Computed values

Cr₄PdGaS₈ (F4̄3m, #216) by DFT-LDA -> magnetic moment per atom 0.78 Bohr magnetons per atom
Ba₂LaRuO₆ (P1̄, #2), P = 8 GPa by HSE06 hybrid DFT (remark: not the ground state) -> magnetic moment per atom 0.30 Bohr magnetons per atom
VOCl (vanadium(III) oxychloride) (Pmmn, #59) by rev-vdW-DF2 -> magnetic moment per atom 0.67 Bohr magnetons per atom
V₂Co₃ (I4/mmm, #139) by LDA (VWN) (remark: doubtful) -> magnetic moment per atom 0.36 Bohr magnetons per atom
Gd₆As₂PSb₃ (C2/m, #12) by HSE06 hybrid DFT -> magnetic moment per atom 3.50 Bohr magnetons per atom
Y₃Co₂Ga (P4/mmm, #123), (001) biaxial strain, ε = -1.5% by DFT-LDA (remark: doubtful) -> magnetic moment per atom 0.13 Bohr magnetons per atom
MnCrB₂ (Amm2, #38) by HISS -> magnetic moment per atom 0.85 Bohr magnetons per atom
CoMg (Pm-3m) by LAK -> magnetic moment per atom 0.86 Bohr magnetons per atom
vanadium dioxide(R), (110) biaxial strain, ε = -0.75% by HSE06 hybrid DFT -> magnetic moment per atom 0.33 Bohr magnetons per atom
MnFeSi₄ (P4/mmm, #123) by AM05 -> magnetic moment per atom 0.03 Bohr magnetons per atom
Mn₂GaGe (I4mm, #107) by DFT (PBEsol) -> magnetic moment per atom 0.06 Bohr magnetons per atom
CaCo₃B (Pm3̄m, #221) by r2SCAN meta-GGA -> magnetic moment per atom 0.82 Bohr magnetons per atom